Si(100)(2×1) with two I atoms per dimer (one on each Si), etch step (*Si)2(*SiI)SiI + HI(g) → (*Si)(*SiI)SiI2 + *SiH (HI breaking the Si-Si back bond), supercell cross-section 1.18 nm² by transition-state theory on rev-vdW-DF2//r2SCAN+rVV10 (remark: r2SCAN+rVV10 missed its lab check on barriers; a lower path may exist; includes the strain of a crowded layer) → log10 of the reaction rate per free site in s⁻¹ from the gas phase at 1 Torr and 25 °C -37.9, log10 of the reaction rate per free site in s⁻¹ from the gas phase at 1 Torr and 250 °C -20.6, log10 of the reaction rate per free site in s⁻¹ from the gas phase at 1 Torr and 600 °C -11.3, log10 k (k in s⁻¹, reaction from the adsorbed state, 25 °C) -32.0, log10 k (k in s⁻¹, reaction from the adsorbed state, 250 °C) -13.2